Simulation summary

a-GaZnO (Ga:Zn = 2:1), O atom (bonded to 1 Ga and 2 Zn; 3.25 Å from the defect) at interstitial H (charge -1; as H on metal; nearest metals Ga at 1.6 Å, Zn at 2.1 Å, Zn at 2.8 Å, Ga at 2.9 Å and Zn at 3.5 Å); DFT (r2SCAN) (remark: not checked against measurements; a learned potential made the glass; usually not the lowest form at this charge; includes a lasting rearrangement of the glass; without the cell's charged background, about 0.2 eV higher per unit of positive charge; with the core hole its sign may differ); ΔEB(O 1s, initial state) with respect to the pristine-film O average -0.59 eV; initial-state ΔBE(O 1s) vs. the same atom without the defect -0.07 eV
a-GaZnO (Ga:Zn = 5:1), O atom (bonded to 2 Ga and 1 Zn; 3.92 Å from the defect) at an O vacancy with one H 2.2 Å away (charge -1; as H on metal; the missing O was bonded to 2 Ga and 1 Zn; the metals nearest to the vacant site are Ga at 1.4 Å, Ga at 1.6 Å, Zn at 2.4 Å, Ga at 2.7 Å and Zn at 3.1 Å); DFT (r2SCAN) (remark: not checked against measurements; a learned potential made the glass; metals trap two of the electrons; without the cell's charged background, about 0.2 eV higher per unit of positive charge; with the core hole its sign may differ); ΔEB(O 1s, initial state) with respect to the pristine-film O average 0.52 eV; initial-state ΔBE(O 1s) vs. the same atom without the defect -0.02 eV
amorphous In-Ga-Zn oxide (In:Ga:Zn = 1:4:1), O atom (bonded to 1 Ga and 2 Zn; 2.65 Å from the defect) at interstitial H (charge -1; as H on metal; nearest metals Zn at 1.7 Å, Zn at 1.7 Å, Ga at 2.6 Å, Ga at 3.1 Å and In at 3.3 Å); DFT (r2SCAN) (remark: not checked against measurements; a learned potential made the glass; usually not the lowest form at this charge; without the cell's charged background, about 0.2 eV higher per unit of positive charge; with the core hole its sign may differ); ΔEB(O 1s, initial state) with respect to the pristine-film O average -0.69 eV; initial-state ΔBE(O 1s) vs. the same atom without the defect -0.24 eV
a-In–Ga–Zn–O with cation ratio In:Ga:Zn = 2:1:2, O atom (bonded to 2 In and 1 Zn; 3.13 Å from the defect) at an O vacancy (charge 0; the missing O was bonded to 2 In and 2 Ga; nearest metals In at 1.9 Å, Ga at 2.1 Å, Ga at 2.2 Å, In at 2.4 Å and Zn at 2.9 Å); DFT (r2SCAN) (remark: not checked against measurements; a learned potential made the glass; it may ionize in a larger cell; with the core hole its sign may differ); ΔEB(O 1s, initial state) with respect to the pristine-film O average -0.23 eV; initial-state ΔBE(O 1s) vs. the same atom without the defect -0.01 eV
a-InGaO (In:Ga = 2:1), O atom (bonded to 1 In and 2 Ga; 3.32 Å from the defect) at interstitial H (charge -1; as a hydroxyl; nearest metals In at 2.4 Å, In at 2.5 Å, In at 2.5 Å, In at 2.9 Å and Ga at 3.2 Å); DFT (r2SCAN) (remark: not checked against measurements; a learned potential made the glass; it may ionize in a larger cell; metals trap two of the electrons, and in HSE06 such forms are almost never as stable as charge +1; includes a lasting rearrangement of the glass; without the cell's charged background, about 0.2 eV higher per unit of positive charge; with the core hole its sign may differ); ΔEB(O 1s, initial state) with respect to the pristine-film O average 0.12 eV; initial-state ΔBE(O 1s) vs. the same atom without the defect -0.24 eV
amorphous InGaZnO4 with a low mass density of 4.75 g cm⁻³, O atom (neighbours Ga at 2.01 Å (which has 4 O), Zn at 2.05 Å (4 O), Zn at 2.06 Å (4 O), In at 2.23 Å (6 O); 2.28 Å from the defect) at an O vacancy (charge +2; the missing O was bonded to 2 Ga and 2 Zn; nearest metals Ga at 1.7 Å, Zn at 2.1 Å, Ga at 2.5 Å, Zn at 2.7 Å and Ga at 3.1 Å); DFT (r2SCAN) (remark: not checked against measurements; a learned potential made the glass; includes a lasting rearrangement of the glass; without the cell's charged background, about 0.2 eV higher per unit of positive charge; with the core hole its sign may differ); ΔEB(O 1s, initial state) with respect to the pristine-film O average 0.81 eV; initial-state ΔBE(O 1s) vs. the same atom without the defect 1.43 eV
amorphous Ga-Zn oxide (Ga:Zn = 1:1), O atom (bonded to 1 Ga and 2 Zn; to 1 Ga and 3 Zn without the defect; 2.42 Å from the defect) at interstitial H (charge -1; as a hydroxyl; nearest metals Zn at 2.3 Å, Zn at 2.4 Å, Ga at 2.6 Å, Zn at 2.9 Å and Ga at 2.9 Å); DFT (r2SCAN) (remark: not checked against measurements; a learned potential made the glass; metals trap two of the electrons; includes a lasting rearrangement of the glass; without the cell's charged background, about 0.2 eV higher per unit of positive charge; with the core hole its sign may differ); ΔEB(O 1s, initial state) with respect to the pristine-film O average -0.50 eV; initial-state ΔBE(O 1s) vs. the same atom without the defect -0.62 eV
amorphous Ga-Zn oxide (Ga:Zn = 1:5), O atom (bonded to 2 Ga and 1 Zn; 3.07 Å from the defect) at an O vacancy with one H 2.3 Å away (charge -1; as H on metal; the missing O was bonded to 2 Ga and 1 Zn; the metals nearest to the vacant site are Ga at 1.6 Å, Ga at 1.8 Å, Zn at 2.5 Å, Zn at 2.9 Å and Zn at 3.3 Å); DFT (r2SCAN) (remark: not checked against measurements; a learned potential made the glass; metals trap two of the electrons, and in HSE06 such forms are almost never as stable as charge +1; without the cell's charged background, about 0.2 eV higher per unit of positive charge; with the core hole its sign may differ); ΔEB(O 1s, initial state) with respect to the pristine-film O average -0.45 eV; initial-state ΔBE(O 1s) vs. the same atom without the defect -0.28 eV
a-InGaO (In:Ga = 1:2), O atom (bonded to 3 Ga; 2.89 Å from the defect) at an O vacancy (charge 0; the missing O was bonded to 3 Ga; nearest metals Ga at 1.5 Å, In at 2.2 Å, Ga at 2.8 Å, Ga at 2.9 Å and Ga at 3.4 Å); DFT (r2SCAN) (remark: not checked against measurements; a learned potential made the glass; with the core hole its sign may differ); ΔEB(O 1s, initial state) with respect to the pristine-film O average -0.04 eV; initial-state ΔBE(O 1s) vs. the same atom without the defect -0.11 eV
amorphous form of Ga2O3, O atom (bonded to 3 Ga; 2.50 Å from the defect) at an O vacancy (charge 0; the missing O was bonded to 3 Ga; nearest metals Ga at 1.4 Å, Ga at 1.5 Å, Ga at 2.3 Å, Ga at 3.3 Å and Ga at 3.3 Å); DFT (r2SCAN) (remark: not checked against measurements; a learned potential made the glass; with the core hole its sign may differ); ΔEB(O 1s, initial state) with respect to the pristine-film O average -0.05 eV; initial-state ΔBE(O 1s) vs. the same atom without the defect 0.33 eV
a-InZnO (In:Zn = 1:5), O atom (bonded to 4 Zn; 3.91 Å from the defect) at an O vacancy with one H 2.3 Å away (charge -1; as H on metal; the missing O was bonded to 1 In and 4 Zn; the metals nearest to the vacant site are Zn at 1.5 Å, Zn at 1.7 Å, Zn at 2.0 Å, Zn at 2.4 Å and In at 2.4 Å); DFT (r2SCAN) (remark: not checked against measurements; a learned potential made the glass; it may ionize in a larger cell; metals trap two of the electrons, and in HSE06 such forms are almost never as stable as charge +1; without the cell's charged background, about 0.2 eV higher per unit of positive charge; with the core hole its sign may differ); ΔEB(O 1s, initial state) with respect to the pristine-film O average -0.25 eV; initial-state ΔBE(O 1s) vs. the same atom without the defect -0.06 eV
a-InZnO (In:Zn = 1:2), O atom (bonded to 1 In and 3 Zn; 3.40 Å from the defect) at an O vacancy (charge +2; the missing O was bonded to 1 In and 3 Zn; nearest metals Zn at 2.5 Å, In at 2.8 Å, Zn at 2.9 Å, Zn at 3.0 Å and Zn at 3.1 Å); DFT (r2SCAN) (remark: not checked against measurements; a learned potential made the glass; without the cell's charged background, about 0.2 eV higher per unit of positive charge; with the core hole its sign may differ); ΔEB(O 1s, initial state) with respect to the pristine-film O average -0.13 eV; initial-state ΔBE(O 1s) vs. the same atom without the defect -0.07 eV
amorphous In-Ga-Zn oxide (In:Ga:Zn = 1:1:2), O atom (bonded to 1 In, 1 Ga and 1 Zn; 3.50 Å from the defect) at an O vacancy holding two H (charge +2; as one H on metal and a hydroxyl; the missing O was bonded to 2 In and 2 Zn; nearest metals Zn at 1.9 Å, In at 2.2 Å, In at 2.5 Å, Zn at 2.6 Å and Ga at 3.3 Å); DFT (r2SCAN) (remark: not checked against measurements; a learned potential made the glass; without the cell's charged background, about 0.2 eV higher per unit of positive charge; with the core hole its sign may differ); ΔEB(O 1s, initial state) with respect to the pristine-film O average -0.26 eV; initial-state ΔBE(O 1s) vs. the same atom without the defect 0.07 eV
a-In–Ga–Zn–O with cation ratio In:Ga:Zn = 2:3:1, O atom (bonded to 3 Ga; 3.26 Å from the defect) at an O vacancy (charge 0; the missing O was bonded to 2 In, 1 Ga and 1 Zn; nearest metals Zn at 1.4 Å, In at 1.8 Å, In at 2.3 Å, Ga at 2.7 Å and Ga at 3.8 Å); DFT (r2SCAN) (remark: not checked against measurements; a learned potential made the glass; with the core hole its sign may differ); ΔEB(O 1s, initial state) with respect to the pristine-film O average 0.75 eV; initial-state ΔBE(O 1s) vs. the same atom without the defect 0.00 eV
a-GaZnO (Ga:Zn = 1:2), O atom (bonded to 3 Zn; 3.69 Å from the defect) at interstitial H (charge -1; as a hydroxyl; nearest metals Zn at 2.5 Å, Ga at 2.5 Å, Zn at 2.6 Å, Zn at 2.7 Å and Zn at 3.0 Å); DFT (r2SCAN) (remark: not checked against measurements; a learned potential made the glass; metals trap two of the electrons, and in HSE06 such forms are almost never as stable as charge +1; includes a lasting rearrangement of the glass; without the cell's charged background, about 0.2 eV higher per unit of positive charge; with the core hole its sign may differ); ΔEB(O 1s, initial state) with respect to the pristine-film O average -0.36 eV; initial-state ΔBE(O 1s) vs. the same atom without the defect 0.12 eV
amorphous In-Ga-Zn oxide (In:Ga:Zn = 5:1:6), O atom (bonded to 1 In and 2 Zn; 3.64 Å from the defect) at interstitial H (charge -1; as a hydroxyl; nearest metals Zn at 2.5 Å, Zn at 2.6 Å, Ga at 2.6 Å, Zn at 2.7 Å and Zn at 3.0 Å); DFT (r2SCAN) (remark: not checked against measurements; a learned potential made the glass; it may ionize in a larger cell; metals trap two of the electrons, and in HSE06 such forms are almost never as stable as charge +1; includes a lasting rearrangement of the glass; without the cell's charged background, about 0.2 eV higher per unit of positive charge; with the core hole its sign may differ); ΔEB(O 1s, initial state) with respect to the pristine-film O average 0.12 eV; initial-state ΔBE(O 1s) vs. the same atom without the defect 0.31 eV
a-In–Ga–Zn–O with cation ratio In:Ga:Zn = 3:1:1, O atom (neighbours Zn at 1.86 Å (which has 3 O), Zn at 1.93 Å (4 O), Zn at 1.94 Å (4 O); 3.38 Å from the defect) at an O vacancy with one H 3.9 Å away (charge -1; as H on metal; the missing O was bonded to 2 In and 1 Zn; the metals nearest to the vacant site are Ga at 1.1 Å, Zn at 1.8 Å, Zn at 2.0 Å, In at 3.3 Å and Zn at 3.4 Å); DFT (r2SCAN) (remark: not checked against measurements; a learned potential made the glass; it may ionize in a larger cell; metals trap two of the electrons, and in HSE06 such forms are almost never as stable as charge +1; without the cell's charged background, about 0.2 eV higher per unit of positive charge; with the core hole its sign may differ); ΔEB(O 1s, initial state) with respect to the pristine-film O average -0.47 eV; initial-state ΔBE(O 1s) vs. the same atom without the defect -0.85 eV
amorphous In-Ga-Zn oxide (In:Ga:Zn = 3:2:1), O atom (bonded to 1 In, 1 Ga and 1 Zn; 3.50 Å from the defect) at an O vacancy (charge +2; the missing O was bonded to 1 In and 2 Ga; nearest metals Ga at 1.9 Å, Ga at 2.1 Å, In at 2.1 Å, In at 3.3 Å and Ga at 3.5 Å); DFT (r2SCAN) (remark: not checked against measurements; a learned potential made the glass; includes a lasting rearrangement of the glass; without the cell's charged background, about 0.2 eV higher per unit of positive charge; with the core hole its sign may differ); ΔEB(O 1s, initial state) with respect to the pristine-film O average -0.12 eV; initial-state ΔBE(O 1s) vs. the same atom without the defect 0.08 eV
a-InZnO (In:Zn = 1:3), O atom (bonded to 2 In and 2 Zn; 3.42 Å from the defect) at an O vacancy (charge +2; the missing O was bonded to 1 In and 3 Zn; nearest metals Zn at 2.1 Å, Zn at 2.1 Å, In at 2.5 Å, Zn at 2.8 Å and In at 3.3 Å); DFT (r2SCAN) (remark: not checked against measurements; a learned potential made the glass; without the cell's charged background, about 0.2 eV higher per unit of positive charge; with the core hole its sign may differ); ΔEB(O 1s, initial state) with respect to the pristine-film O average -0.11 eV; initial-state ΔBE(O 1s) vs. the same atom without the defect -0.07 eV
amorphous In-Ga-Zn oxide (In:Ga:Zn = 10:1:1), O atom (bonded to 4 In; 3.33 Å from the defect) at interstitial H (charge +1; as a hydroxyl; nearest metals In at 2.7 Å, In at 2.7 Å, In at 2.9 Å, Zn at 3.1 Å and In at 3.1 Å); DFT (r2SCAN) (remark: not checked against measurements; a learned potential made the glass; without the cell's charged background, about 0.2 eV higher per unit of positive charge; with the core hole its sign may differ); ΔEB(O 1s, initial state) with respect to the pristine-film O average 0.37 eV; initial-state ΔBE(O 1s) vs. the same atom without the defect 0.10 eV
a-InGaO (In:Ga = 1:5), O atom (neighbours Ga at 1.85 Å (which has 4 O), Ga at 1.86 Å (4 O), In at 2.18 Å (6 O)), defect-free, quenched sample 6; DFT (r2SCAN) (remark: not checked against measurements; a learned potential made the glass); ΔEB(O 1s, initial state) with respect to the pristine-film O average -0.31 eV
amorphous In-Zn oxide (In:Zn = 2:1), O atom (bonded to 3 In and 1 Zn; 3.05 Å from the defect) at interstitial H (charge -1; as a hydroxyl; nearest metals In at 2.4 Å, In at 2.5 Å, In at 2.6 Å, Zn at 2.6 Å and In at 2.9 Å); DFT (r2SCAN) (remark: not checked against measurements; a learned potential made the glass; the structure isn't a minimum in HSE06; it may ionize in a larger cell; metals trap two of the electrons, and in HSE06 such forms are almost never as stable as charge +1; includes a lasting rearrangement of the glass; without the cell's charged background, about 0.2 eV higher per unit of positive charge; with the core hole its sign may differ); ΔEB(O 1s, initial state) with respect to the pristine-film O average -0.21 eV; initial-state ΔBE(O 1s) vs. the same atom without the defect 0.00 eV
a-In–Ga–Zn–O with cation ratio In:Ga:Zn = 1:2:1, O atom (bonded to 2 Ga and 1 Zn; 3.01 Å from the defect) at an O vacancy holding two H (charge +2; as one H on metal and a hydroxyl; the missing O was bonded to 1 In, 1 Ga and 1 Zn; nearest metals Zn at 1.9 Å, Ga at 2.1 Å, In at 2.9 Å, Ga at 3.3 Å and Ga at 3.3 Å); DFT (r2SCAN) (remark: not checked against measurements; a learned potential made the glass; without the cell's charged background, about 0.2 eV higher per unit of positive charge; with the core hole its sign may differ); ΔEB(O 1s, initial state) with respect to the pristine-film O average 0.26 eV; initial-state ΔBE(O 1s) vs. the same atom without the defect 0.10 eV
a-In–Ga–Zn–O with cation ratio In:Ga:Zn = 1:1:4, O atom (bonded to 3 In and 1 Ga; to 2 In, 1 Ga and 1 Zn without the defect; 3.10 Å from the defect) at an O vacancy with one H 4.2 Å away (charge -1; as H on metal; the missing O was bonded to 1 In and 3 Zn; the metals nearest to the vacant site are Ga at 1.5 Å, In at 1.8 Å, Zn at 2.5 Å, Zn at 2.6 Å and Zn at 3.3 Å); DFT (r2SCAN) (remark: not checked against measurements; a learned potential made the glass; metals trap two of the electrons, and in HSE06 such forms are almost never as stable as charge +1; without the cell's charged background, about 0.2 eV higher per unit of positive charge; with the core hole its sign may differ); ΔEB(O 1s, initial state) with respect to the pristine-film O average -0.27 eV; initial-state ΔBE(O 1s) vs. the same atom without the defect -0.49 eV